Relaxed structures from a DFT study of In at the coincidence interface of Rh(111) with β-Si3N4(0001)

They can include metastable forms and reference structures, such as a clean host or a free molecule. Learned potentials proposed many of the starting structures, and made any amorphous part.

A periodic cell (InN96Rh124Si72), relaxed in r2SCAN with the first 67 atoms held:
293
Lattice="13.4368 0 0 -6.7184 11.6366 0 0 0 22.7301" pbc="T T T"
Rh 10.272 2.327 1.402
Rh 6.217 4.758 1.366
Rh -0.51 6.887 1.366
Rh 3.595 9.337 1.402
Rh -5.709 11.634 1.366
Rh -0.433 11.614 1.402
Rh -0.466 2.345 1.535
Rh 4.921 2.306 1.535
Rh 8.904 4.659 1.485
Rh 2.261 6.991 1.535
Rh -1.768 9.264 1.485
Rh 6.298 9.356 1.485
Rh 11.728 0.051 1.618
Rh 7.529 2.377 1.618
Rh 0.896 9.215 1.618
Rh 3.647 0.031 1.661
Rh 8.957 0.002 1.681
Rh 2.267 2.318 1.717
Rh -1.8 4.586 1.661
Rh 0.871 4.637 1.717
Rh 3.578 4.687 1.717
Rh -3.114 6.835 1.651
Rh 4.869 7.025 1.661
Rh 7.474 7.039 1.651
Rh -4.362 9.404 1.651
N 11.208 1.064 20.898
N 2.041 1.397 20.892
N 6.912 1.42 20.898
N 4.489 4.951 20.892
N 0.186 5.294 20.892
N 8.804 5.269 20.897
N -2.246 8.872 20.897
N 6.876 9.138 20.897
N 2.033 9.158 20.898
Si 5.164 1.6 20.961
Si -1.199 2.488 20.961
Si 9.484 3.67 20.998
Si -1.53 5.523 21.014
Si 5.545 6.323 21.014
Si 2.751 7.554 20.961
Si 5.152 9.348 20.998
Si -1.201 10.26 20.998
Si -4.018 11.432 21.014
N -2.229 3.908 21.07
N 4.496 7.736 21.07
N -2.269 11.634 21.07
N 2.239 3.881 22.198
N 8.957 0.002 22.286
Si 10.708 0.246 22.33
Si 7.87 1.396 22.33
Si 1.521 2.25 22.301
N -0.155 2.424 22.279
N 4.697 2.535 22.279
Si 4.01 4.075 22.301
Si 1.185 5.318 22.301
N 2.175 6.682 22.279
N -4.48 7.76 22.282
Si 1.574 10 22.33
N 9.006 2.753 22.417
Si 8.342 6.039 22.371
N 6.59 6.101 22.415
N -1.86 6.539 22.415
Si -2.683 8.087 22.371
Si 7.775 9.152 22.371
N 4.597 10.22 22.417
N -0.169 10.305 22.417
N -4.733 10.638 22.415
Rh 6.284 1.532 3.69
Rh 11.617 1.553 3.688
Rh 8.924 6.186 3.748
Rh -3.102 8.517 3.746
Rh 2.251 8.558 3.69
Rh 7.609 8.575 3.747
Rh 0.881 1.533 3.759
Rh 3.631 1.556 3.818
Rh 8.954 1.564 3.796
Rh -0.47 3.835 3.822
Rh 4.949 3.879 3.761
Rh 7.603 3.888 3.804
Rh 10.294 3.857 3.801
Rh -1.778 6.189 3.795
Rh 0.883 6.227 3.757
Rh 3.555 6.248 3.821
Rh 6.246 6.202 3.796
Rh -0.45 8.521 3.806
Rh 4.909 8.553 3.794
Rh -4.473 10.884 3.796
Rh -1.77 10.867 3.801
Rh 0.884 10.854 3.796
Rh 3.593 10.859 3.801
Rh 6.282 10.866 3.807
Rh 2.239 3.878 3.879
Rh 2.225 0.779 5.936
Rh -0.441 5.442 5.936
Rh 4.931 5.418 5.937
Rh 8.956 7.759 5.882
Rh 4.949 0.789 5.984
Rh 7.621 0.789 5.953
Rh 10.307 0.765 5.955
Rh 12.975 0.783 5.978
Rh 0.876 3.105 6.021
Rh 3.59 3.087 6.021
Rh 6.272 3.09 5.982
Rh 8.964 3.114 5.99
Rh 11.643 3.078 5.988
Rh 2.249 5.445 6.018
Rh 7.605 5.428 5.963
Rh 10.289 5.433 5.959
Rh -1.787 7.752 5.962
Rh 0.904 7.766 5.981
Rh 3.563 7.772 5.986
Rh 6.276 7.769 5.957
Rh -5.821 10.093 5.966
Rh -3.132 10.075 5.96
Rh -0.461 10.084 5.99
Rh 2.222 10.083 5.954
Rh 4.931 10.075 5.991
Rh 0.874 0.006 8.131
Rh 3.554 0.023 8.093
Rh 8.958 0 8.127
Rh 6.274 4.63 8.133
Rh -1.757 4.665 8.098
Rh 4.919 6.947 8.095
Rh -3.178 7 8.13
Rh -0.434 6.996 8.132
Rh 7.65 7.007 8.127
Rh -4.477 9.265 8.132
Rh 6.273 0.039 8.15
Rh 2.232 2.313 8.155
Rh 10.334 2.307 8.154
Rh 7.647 2.368 8.186
Rh 0.888 4.667 8.154
Rh 3.596 4.654 8.153
Rh 8.987 4.673 8.174
Rh -1.825 9.324 8.173
Rh 0.839 9.315 8.188
Rh 3.547 9.289 8.152
Rh 6.27 9.273 8.174
Rh 4.946 11.587 8.185
Rh -0.428 2.322 8.27
Rh 4.92 2.343 8.271
Rh 2.226 6.966 8.27
Rh 6.336 6.204 10.178
Rh -1.826 6.263 10.18
Rh -4.512 10.807 10.178
Rh 9 1.546 10.316
Rh 10.437 3.844 10.293
Rh 4.829 8.43 10.295
Rh 3.558 10.823 10.318
Rh 0.878 10.899 10.315
Rh -1.83 10.991 10.293
Rh 11.633 1.41 10.364
Rh 6.399 1.612 10.366
Rh -0.514 8.588 10.443
Rh 2.121 8.608 10.364
Rh 6.253 10.775 10.441
Rh 0.889 1.437 10.517
Rh 3.557 1.641 10.487
Rh -0.354 3.853 10.492
In 2.239 3.874 10.546
Rh 5.028 3.927 10.516
Rh 7.695 3.906 10.454
Rh 3.514 6.13 10.496
Rh 8.987 6.213 10.467
Rh 0.801 6.262 10.511
Rh 7.601 8.5 10.477
Rh -3.157 8.556 10.476
N 2.062 1.338 12.291
Si 9.306 3.696 12.334
N 4.519 4.996 12.286
N 0.129 5.295 12.287
N 8.639 5.283 12.294
Si -1.592 5.561 12.317
Si 5.612 6.353 12.316
N -2.184 8.72 12.3
N 6.975 9.261 12.3
Si 5.268 9.486 12.333
Si -1.139 10.088 12.334
Si -4.023 11.353 12.318
N 11.234 1.21 12.392
N 6.769 1.364 12.393
Si 5.081 1.559 12.365
Si -1.19 2.575 12.366
N 11.076 3.947 12.384
Si 2.826 7.5 12.366
N 4.599 7.826 12.382
N 2.15 9.059 12.392
N -2.241 11.496 12.383
N 2.238 3.877 13.543
N 8.957 -0.001 13.617
Si 10.698 0.243 13.677
Si 7.876 1.384 13.678
Si 1.554 2.264 13.68
Si 3.975 4.092 13.679
Si 1.183 5.275 13.679
Si 8.235 6.167 13.719
N 8.957 7.754 13.678
Si -2.745 7.925 13.722
Si 7.943 9.173 13.723
Si 1.579 10.007 13.677
N -0.174 2.512 13.772
N 4.628 2.472 13.771
N 8.874 2.829 13.757
N -2.044 6.347 13.79
N 6.518 6.35 13.788
N 2.261 6.651 13.771
N -0.171 10.148 13.756
N 4.733 10.293 13.756
N -4.477 10.569 13.791
N 11.197 1.043 15.169
N 2.009 1.416 15.153
N 6.933 1.418 15.17
Si 5.192 1.611 15.186
Si -1.202 2.454 15.187
Si 9.432 3.684 15.18
N 11.189 3.868 15.157
N 4.484 4.91 15.152
N 0.222 5.307 15.152
N 8.723 5.294 15.168
Si -1.533 5.476 15.196
Si 5.508 6.346 15.195
Si 2.725 7.57 15.186
N 4.473 7.768 15.156
N -2.231 8.786 15.169
N 2.022 9.174 15.169
N 6.941 9.189 15.169
Si 5.192 9.382 15.179
Si -1.19 10.205 15.179
Si -3.977 11.449 15.197
N -2.228 11.635 15.156
N 8.957 0 16.592
Si 10.703 0.193 16.6
Si 7.917 1.415 16.6
Si 1.528 2.268 16.596
N -0.222 2.443 16.622
N 4.712 2.466 16.622
N 8.94 2.849 16.628
N 2.238 3.879 16.57
Si 3.988 4.069 16.596
Si 1.199 5.299 16.596
Si 8.247 6.148 16.61
N -2.005 6.341 16.636
N 6.492 6.322 16.635
N 2.225 6.727 16.622
N -4.48 7.757 16.608
Si -2.731 7.947 16.611
Si 7.918 9.177 16.612
Si 1.533 10.028 16.599
N -0.22 10.197 16.627
N 4.714 10.227 16.627
N -4.49 10.609 16.637
N 11.211 1.027 18.046
N 2.001 1.41 18.041
N 6.941 1.439 18.047
N 4.496 4.908 18.04
N 0.219 5.32 18.041
N 2.001 9.172 18.046
N 4.477 -0.001 18.087
Si 5.188 1.609 18.063
Si -1.203 2.461 18.063
Si 9.449 3.687 18.075
N -2.241 3.881 18.087
N 8.721 5.289 18.052
Si -1.534 5.493 18.088
Si 5.522 6.34 18.087
Si 2.73 7.569 18.063
N 4.48 7.758 18.087
N -2.224 8.789 18.052
N 6.936 9.197 18.052
Si 5.185 9.367 18.075
Si -1.2 10.22 18.075
Si -3.991 11.443 18.088
N 8.957 0.001 19.509
Si 10.706 0.184 19.482
Si 7.925 1.424 19.481
Si 1.523 2.269 19.477
N -0.226 2.452 19.494
N 4.707 2.46 19.494
N 8.961 2.844 19.525
N 2.239 3.88 19.488
Si 3.992 4.066 19.477
Si 1.201 5.305 19.477
Si 8.257 6.146 19.494
N 6.508 6.319 19.533
N -2.008 6.358 19.533
N 2.234 6.728 19.494
N -4.48 7.759 19.513
Si -2.733 7.96 19.494
Si 7.909 9.171 19.494
Si 1.523 10.032 19.481
N -0.225 10.22 19.524
N 4.697 10.213 19.524
N -4.503 10.6 19.534

A periodic cell (InN96Rh124Si72), relaxed in r2SCAN with the first 67 atoms held:
293
Lattice="13.4368 0 0 -6.7184 11.6366 0 0 0 22.7301" pbc="T T T"
Rh 10.272 2.327 1.402
Rh 6.217 4.758 1.366
Rh -0.51 6.887 1.366
Rh 3.595 9.337 1.402
Rh -5.709 11.634 1.366
Rh -0.433 11.614 1.402
Rh -0.466 2.345 1.535
Rh 4.921 2.306 1.535
Rh 8.904 4.659 1.485
Rh 2.261 6.991 1.535
Rh -1.768 9.264 1.485
Rh 6.298 9.356 1.485
Rh 11.728 0.051 1.618
Rh 7.529 2.377 1.618
Rh 0.896 9.215 1.618
Rh 3.647 0.031 1.661
Rh 8.957 0.002 1.681
Rh 2.267 2.318 1.717
Rh -1.8 4.586 1.661
Rh 0.871 4.637 1.717
Rh 3.578 4.687 1.717
Rh -3.114 6.835 1.651
Rh 4.869 7.025 1.661
Rh 7.474 7.039 1.651
Rh -4.362 9.404 1.651
N 11.208 1.064 20.898
N 2.041 1.397 20.892
N 6.912 1.42 20.898
N 4.489 4.951 20.892
N 0.186 5.294 20.892
N 8.804 5.269 20.897
N -2.246 8.872 20.897
N 6.876 9.138 20.897
N 2.033 9.158 20.898
Si 5.164 1.6 20.961
Si -1.199 2.488 20.961
Si 9.484 3.67 20.998
Si -1.53 5.523 21.014
Si 5.545 6.323 21.014
Si 2.751 7.554 20.961
Si 5.152 9.348 20.998
Si -1.201 10.26 20.998
Si -4.018 11.432 21.014
N -2.229 3.908 21.07
N 4.496 7.736 21.07
N -2.269 11.634 21.07
N 2.239 3.881 22.198
N 8.957 0.002 22.286
Si 10.708 0.246 22.33
Si 7.87 1.396 22.33
Si 1.521 2.25 22.301
N -0.155 2.424 22.279
N 4.697 2.535 22.279
Si 4.01 4.075 22.301
Si 1.185 5.318 22.301
N 2.175 6.682 22.279
N -4.48 7.76 22.282
Si 1.574 10 22.33
N 9.006 2.753 22.417
Si 8.342 6.039 22.371
N 6.59 6.101 22.415
N -1.86 6.539 22.415
Si -2.683 8.087 22.371
Si 7.775 9.152 22.371
N 4.597 10.22 22.417
N -0.169 10.305 22.417
N -4.733 10.638 22.415
Rh 6.291 1.535 3.689
Rh 11.623 1.551 3.688
Rh -3.098 8.521 3.748
Rh 2.259 8.56 3.685
Rh 0.887 1.534 3.761
Rh 3.64 1.553 3.821
Rh 8.961 1.567 3.793
Rh -0.465 3.84 3.824
Rh 4.958 3.882 3.76
Rh 7.612 3.889 3.808
Rh 10.301 3.862 3.801
Rh -1.778 6.194 3.79
Rh 0.888 6.23 3.763
Rh 3.567 6.247 3.824
Rh 6.26 6.205 3.794
Rh 8.931 6.188 3.751
Rh -0.45 8.525 3.798
Rh 4.917 8.552 3.795
Rh 7.616 8.572 3.751
Rh -4.466 10.878 3.792
Rh -1.764 10.865 3.794
Rh 0.892 10.857 3.802
Rh 3.599 10.858 3.797
Rh 6.293 10.866 3.802
Rh 2.246 3.877 3.869
Rh 2.232 0.792 5.948
Rh 10.332 0.778 5.933
Rh -0.421 5.439 5.947
Rh -4.469 7.762 5.883
Rh 0.915 7.758 5.946
Rh -0.45 0.783 5.975
Rh 4.952 0.798 5.958
Rh 7.63 0.795 5.957
Rh 0.885 3.108 6.01
Rh 3.599 3.089 6.009
Rh 6.286 3.091 5.99
Rh 8.974 3.116 5.994
Rh 11.655 3.084 5.988
Rh -3.133 5.436 5.965
Rh 2.261 5.445 6.003
Rh 4.931 5.412 5.951
Rh 7.612 5.43 5.965
Rh -1.773 7.757 5.964
Rh 3.574 7.776 5.986
Rh 6.286 7.766 5.96
Rh -5.808 10.098 5.968
Rh -3.117 10.084 5.965
Rh -0.447 10.094 5.992
Rh 2.233 10.085 5.958
Rh 4.942 10.078 5.984
Rh 0.89 0.014 8.131
Rh 3.579 0.034 8.099
Rh 8.994 0.017 8.122
Rh 6.279 0.055 8.126
Rh 10.357 2.317 8.147
Rh 6.288 4.633 8.14
Rh -1.736 4.675 8.095
Rh 4.934 6.945 8.094
Rh -3.156 7.011 8.133
Rh -0.412 7.004 8.129
Rh 7.666 7.01 8.129
Rh -4.459 9.266 8.131
Rh 0.871 9.307 8.14
Rh 2.245 2.326 8.162
Rh 7.674 2.373 8.213
Rh 3.6 4.649 8.153
Rh 0.912 4.674 8.161
Rh 9.004 4.681 8.178
Rh -1.793 9.343 8.187
Rh 3.564 9.299 8.154
Rh 6.284 9.275 8.175
Rh 4.966 11.595 8.174
Rh -0.41 2.33 8.269
Rh 4.936 2.346 8.27
Rh 2.239 6.971 8.258
Rh 6.346 6.21 10.186
Rh -1.801 6.279 10.188
Rh -4.499 10.807 10.178
Rh 9.063 1.635 10.346
Rh 2.251 3.875 10.291
Rh 10.5 3.876 10.291
Rh 4.835 8.402 10.291
Rh 2.169 8.579 10.341
Rh 3.664 10.805 10.326
Rh -1.826 11.003 10.318
Rh 11.679 1.416 10.357
Rh 6.401 1.687 10.376
Rh -0.499 8.586 10.438
Rh 6.318 10.79 10.448
Rh 0.962 1.48 10.498
Rh 3.579 1.704 10.501
Rh -0.281 3.828 10.524
Rh 7.7 3.949 10.496
Rh 4.978 3.959 10.516
Rh 3.487 6.095 10.507
Rh 0.824 6.217 10.516
Rh 9.007 6.223 10.456
Rh 7.608 8.504 10.471
Rh -3.14 8.56 10.46
In 0.941 10.951 10.472
N 2.061 1.363 12.286
Si 9.305 3.667 12.33
N 4.475 4.992 12.279
N 0.13 5.271 12.28
N 8.606 5.251 12.27
Si -1.594 5.558 12.321
Si 5.579 6.345 12.31
N -2.262 8.701 12.324
N 6.951 9.277 12.286
Si 5.238 9.488 12.322
Si -4.053 11.367 12.32
N 11.186 1.22 12.383
N 6.747 1.374 12.416
Si 5.061 1.546 12.38
Si -1.214 2.577 12.368
N 11.065 3.951 12.386
Si 2.805 7.495 12.369
N 4.577 7.824 12.381
N 2.115 9.049 12.399
Si -1.233 10.049 12.374
N -2.271 11.492 12.399
N 2.219 3.873 13.59
N 2.206 11.622 13.615
Si 10.672 0.238 13.673
Si 7.855 1.385 13.691
Si 1.538 2.272 13.678
Si 3.945 4.084 13.68
Si 1.176 5.262 13.68
Si 8.201 6.143 13.705
N 8.915 7.734 13.679
Si -2.789 7.903 13.741
Si 7.917 9.169 13.715
Si 1.551 9.988 13.694
N -0.196 2.495 13.768
N 4.609 2.469 13.778
N 8.866 2.819 13.764
N -2.058 6.338 13.794
N 6.489 6.331 13.78
N 2.244 6.646 13.773
N -0.206 10.13 13.756
N 4.712 10.291 13.753
N -4.506 10.569 13.788
N 11.175 1.037 15.166
N 1.99 1.411 15.151
N 6.915 1.414 15.181
Si 5.173 1.608 15.192
Si -1.218 2.445 15.186
Si 9.421 3.677 15.182
N 11.176 3.861 15.161
N 4.467 4.905 15.152
N 0.208 5.304 15.154
N 8.704 5.284 15.159
Si -1.545 5.468 15.202
Si 5.488 6.338 15.194
Si 2.711 7.56 15.188
N 4.457 7.764 15.154
N -2.259 8.779 15.176
N 2.002 9.164 15.178
N 6.923 9.184 15.167
Si 5.175 9.379 15.177
Si -1.216 10.197 15.19
Si -4 11.446 15.196
N -2.248 11.629 15.163
Si 10.689 0.188 16.6
Si 7.904 1.412 16.606
Si 1.517 2.263 16.595
N -0.234 2.436 16.62
N 4.698 2.463 16.628
N 8.929 2.844 16.631
N 2.225 3.874 16.581
Si 3.974 4.066 16.598
Si 1.186 5.293 16.597
Si 8.233 6.142 16.604
N -2.019 6.335 16.64
N 6.48 6.318 16.63
N 2.214 6.721 16.625
N 8.942 7.751 16.609
Si -2.747 7.941 16.62
Si 7.904 9.171 16.609
Si 1.518 10.023 16.605
N -0.235 10.19 16.629
N 4.701 10.222 16.627
N -4.505 10.604 16.637
N 2.224 11.631 16.593
N 11.202 1.024 18.045
N 1.992 1.405 18.04
N 4.488 4.906 18.041
N 0.21 5.318 18.044
N 8.713 5.286 18.048
N 1.992 9.168 18.048
N 6.932 1.436 18.052
Si 5.178 1.606 18.067
Si -1.211 2.457 18.063
Si 9.442 3.685 18.076
N 11.188 3.878 18.09
Si -1.542 5.489 18.091
Si 5.514 6.337 18.086
Si 2.723 7.565 18.063
N 4.472 7.755 18.086
N -2.234 8.786 18.056
N 6.927 9.193 18.053
Si 5.176 9.365 18.075
Si -1.211 10.217 18.079
Si -4.001 11.439 18.087
N -2.251 11.632 18.089
N 8.954 0 19.509
Si 10.702 0.183 19.483
Si 7.921 1.423 19.483
Si 1.52 2.267 19.476
N -0.23 2.45 19.492
N 4.703 2.459 19.497
N 8.957 2.843 19.526
N 2.235 3.878 19.489
Si 3.987 4.066 19.479
Si 1.198 5.303 19.477
Si 8.253 6.143 19.492
N 6.504 6.317 19.53
N -2.013 6.356 19.536
N 2.231 6.726 19.496
N 8.952 7.757 19.515
Si -2.738 7.957 19.498
Si 7.905 9.17 19.493
Si 1.519 10.031 19.482
N -0.229 10.219 19.524
N 4.694 10.211 19.525
N -4.507 10.598 19.535

A periodic cell (InN96Rh124Si72), relaxed in r2SCAN with the first 67 atoms held:
293
Lattice="13.4368 0 0 -6.7184 11.6366 0 0 0 22.7301" pbc="T T T"
Rh 10.272 2.327 1.402
Rh 6.217 4.758 1.366
Rh -0.51 6.887 1.366
Rh 3.595 9.337 1.402
Rh -5.709 11.634 1.366
Rh -0.433 11.614 1.402
Rh -0.466 2.345 1.535
Rh 4.921 2.306 1.535
Rh 8.904 4.659 1.485
Rh 2.261 6.991 1.535
Rh -1.768 9.264 1.485
Rh 6.298 9.356 1.485
Rh 11.728 0.051 1.618
Rh 7.529 2.377 1.618
Rh 0.896 9.215 1.618
Rh 3.647 0.031 1.661
Rh 8.957 0.002 1.681
Rh 2.267 2.318 1.717
Rh -1.8 4.586 1.661
Rh 0.871 4.637 1.717
Rh 3.578 4.687 1.717
Rh -3.114 6.835 1.651
Rh 4.869 7.025 1.661
Rh 7.474 7.039 1.651
Rh -4.362 9.404 1.651
N 11.208 1.064 20.898
N 2.041 1.397 20.892
N 6.912 1.42 20.898
N 4.489 4.951 20.892
N 0.186 5.294 20.892
N 8.804 5.269 20.897
N -2.246 8.872 20.897
N 6.876 9.138 20.897
N 2.033 9.158 20.898
Si 5.164 1.6 20.961
Si -1.199 2.488 20.961
Si 9.484 3.67 20.998
Si -1.53 5.523 21.014
Si 5.545 6.323 21.014
Si 2.751 7.554 20.961
Si 5.152 9.348 20.998
Si -1.201 10.26 20.998
Si -4.018 11.432 21.014
N -2.229 3.908 21.07
N 4.496 7.736 21.07
N -2.269 11.634 21.07
N 2.239 3.881 22.198
N 8.957 0.002 22.286
Si 10.708 0.246 22.33
Si 7.87 1.396 22.33
Si 1.521 2.25 22.301
N -0.155 2.424 22.279
N 4.697 2.535 22.279
Si 4.01 4.075 22.301
Si 1.185 5.318 22.301
N 2.175 6.682 22.279
N -4.48 7.76 22.282
Si 1.574 10 22.33
N 9.006 2.753 22.417
Si 8.342 6.039 22.371
N 6.59 6.101 22.415
N -1.86 6.539 22.415
Si -2.683 8.087 22.371
Si 7.775 9.152 22.371
N 4.597 10.22 22.417
N -0.169 10.305 22.417
N -4.733 10.638 22.415
Rh 6.29 1.534 3.693
Rh 11.624 1.551 3.687
Rh 8.932 6.179 3.742
Rh -3.095 8.516 3.741
Rh 2.255 8.556 3.688
Rh 0.888 1.53 3.763
Rh 3.634 1.553 3.818
Rh 8.96 1.563 3.79
Rh -0.464 3.835 3.826
Rh 4.952 3.878 3.761
Rh 7.609 3.888 3.809
Rh 10.304 3.854 3.799
Rh -1.776 6.188 3.79
Rh 0.888 6.221 3.761
Rh 3.564 6.244 3.825
Rh 6.256 6.197 3.787
Rh -0.444 8.514 3.798
Rh 4.914 8.548 3.792
Rh 7.614 8.569 3.751
Rh -4.47 10.877 3.787
Rh -1.768 10.865 3.797
Rh 0.889 10.855 3.79
Rh 3.602 10.856 3.797
Rh 6.291 10.866 3.801
Rh 2.244 3.875 3.875
Rh 2.231 0.785 5.947
Rh 7.633 0.786 5.949
Rh -4.468 7.751 5.872
Rh -3.116 10.078 5.944
Rh 2.231 10.08 5.949
Rh 4.966 0.784 5.976
Rh 10.318 0.762 5.951
Rh 12.982 0.775 5.976
Rh 0.882 3.101 6.012
Rh 3.601 3.078 6.013
Rh 6.284 3.078 5.974
Rh 8.974 3.104 5.985
Rh 11.65 3.071 5.989
Rh -3.132 5.425 5.961
Rh -0.419 5.433 5.952
Rh 2.26 5.443 6.008
Rh 4.929 5.407 5.95
Rh 7.615 5.422 5.958
Rh -1.774 7.748 5.959
Rh 0.915 7.764 5.968
Rh 3.575 7.772 5.984
Rh 6.283 7.761 5.953
Rh -5.811 10.088 5.97
Rh -0.444 10.085 5.973
Rh 4.933 10.077 5.972
Rh 0.888 0 8.132
Rh 3.582 0.025 8.076
Rh 6.284 4.614 8.12
Rh -1.742 4.658 8.095
Rh 4.933 6.939 8.097
Rh -3.165 6.999 8.132
Rh -0.415 6.991 8.124
Rh 7.654 6.973 8.08
Rh -4.454 9.272 8.099
Rh 2.263 11.632 8.129
Rh 6.292 0.039 8.15
Rh 2.238 2.316 8.164
Rh 10.348 2.3 8.151
Rh 7.664 2.363 8.194
Rh 3.601 4.638 8.159
Rh 0.912 4.66 8.163
Rh 9.004 4.656 8.171
Rh -1.8 9.331 8.159
Rh 0.864 9.316 8.16
Rh 3.565 9.289 8.151
Rh 6.276 9.26 8.168
Rh 4.966 11.577 8.195
Rh -0.417 2.318 8.274
Rh 4.936 2.336 8.27
Rh 2.242 6.96 8.265
Rh 6.316 6.175 10.184
Rh -1.795 6.265 10.182
Rh -4.471 10.836 10.165
Rh 9.021 1.543 10.323
Rh 10.491 3.821 10.304
Rh 2.251 3.863 10.292
Rh 4.791 8.394 10.287
Rh 3.601 10.803 10.345
Rh 0.9 10.897 10.304
Rh -1.817 11.005 10.297
Rh 11.65 1.414 10.37
Rh 6.419 1.605 10.364
Rh 9.06 6.129 10.436
Rh -3.048 8.561 10.43
Rh -0.44 8.577 10.387
Rh 2.128 8.611 10.354
Rh 6.282 10.787 10.41
Rh 0.949 1.462 10.515
Rh 3.568 1.687 10.503
Rh -0.282 3.828 10.526
Rh 4.989 3.919 10.525
Rh 7.693 3.906 10.463
Rh 3.49 6.076 10.515
Rh 0.831 6.206 10.518
In 7.694 8.433 10.602
N 2.065 1.351 12.291
Si 9.308 3.689 12.335
N 4.475 4.984 12.278
N 0.13 5.269 12.281
N 8.634 5.273 12.289
Si -1.594 5.563 12.322
Si 5.572 6.343 12.313
N -2.23 8.731 12.322
Si -1.165 10.067 12.333
Si -4.028 11.357 12.328
N 11.222 1.209 12.399
N 6.756 1.39 12.391
Si 5.068 1.56 12.37
Si -1.199 2.576 12.378
N 11.075 3.947 12.389
Si 2.797 7.489 12.362
N 4.565 7.82 12.385
N 2.123 9.052 12.388
N 6.889 9.357 12.408
Si 5.196 9.498 12.351
N -2.246 11.497 12.383
N 8.93 0.005 13.614
N 2.222 3.872 13.591
Si 10.669 0.25 13.688
Si 7.858 1.392 13.679
Si 1.546 2.269 13.685
Si 3.947 4.085 13.682
Si 1.177 5.261 13.681
Si 8.208 6.165 13.712
N 8.906 7.769 13.667
Si -2.786 7.933 13.727
Si 1.561 10.007 13.674
N -0.185 2.505 13.78
N 4.614 2.472 13.775
N 8.868 2.828 13.759
N 6.49 6.337 13.78
N -2.064 6.354 13.789
N 2.241 6.647 13.771
Si 7.895 9.209 13.769
N -0.189 10.145 13.752
N 4.661 10.29 13.784
N -4.483 10.576 13.806
N 4.482 0 15.162
N 11.18 1.049 15.177
N 1.999 1.417 15.16
N 6.92 1.426 15.171
Si 5.179 1.614 15.19
Si -1.214 2.456 15.192
Si 9.421 3.688 15.18
N 11.178 3.873 15.159
N 4.47 4.909 15.152
N 0.206 5.311 15.153
N 8.708 5.298 15.162
Si -1.547 5.482 15.197
Si 5.489 6.344 15.195
Si 2.707 7.569 15.184
N 4.456 7.768 15.16
N -2.254 8.788 15.174
N 2.004 9.173 15.167
N 6.913 9.205 15.212
Si 5.161 9.386 15.195
Si -1.206 10.203 15.178
Si -3.984 11.454 15.208
N 8.943 0.002 16.592
Si 10.688 0.196 16.607
Si 7.906 1.419 16.599
Si 1.52 2.27 16.6
N -0.231 2.443 16.626
N 4.702 2.469 16.626
N 8.93 2.853 16.628
N 2.227 3.881 16.582
Si 3.976 4.072 16.598
Si 1.186 5.3 16.596
Si 8.235 6.151 16.608
N -2.018 6.344 16.639
N 6.481 6.324 16.632
N 2.213 6.728 16.622
N 8.944 7.761 16.612
Si -2.744 7.95 16.616
Si 7.906 9.182 16.633
Si 1.521 10.028 16.598
N -0.232 10.195 16.625
N 4.692 10.229 16.643
N -4.497 10.61 16.647
N 1.995 1.411 18.044
N 6.934 1.442 18.048
N 4.489 4.91 18.042
N 0.21 5.322 18.043
N 8.714 5.291 18.049
N 1.992 9.172 18.045
N 4.472 0.001 18.091
N 11.202 1.03 18.051
Si 5.181 1.611 18.065
Si -1.21 2.462 18.066
Si 9.442 3.689 18.074
N 11.189 3.883 18.089
Si -1.541 5.494 18.089
Si 5.515 6.341 18.087
Si 2.723 7.57 18.061
N 4.473 7.759 18.09
N -2.231 8.791 18.055
N 6.927 9.2 18.069
Si 5.175 9.369 18.084
Si -1.207 10.221 18.075
Si -3.995 11.445 18.093
N 8.953 0.002 19.509
Si 10.701 0.185 19.484
Si 7.921 1.425 19.48
Si 1.52 2.27 19.478
N -0.229 2.454 19.495
N 4.704 2.461 19.497
N 8.958 2.845 19.525
N 2.235 3.881 19.492
Si 3.988 4.067 19.478
Si 1.197 5.307 19.476
Si 8.254 6.146 19.493
N 6.505 6.319 19.532
N -2.012 6.358 19.535
N 2.231 6.729 19.495
N 8.954 7.759 19.517
Si -2.736 7.96 19.496
Si 7.909 9.172 19.5
Si 1.52 10.032 19.48
N -0.228 10.22 19.524
N 4.691 10.214 19.531
N -4.504 10.6 19.538
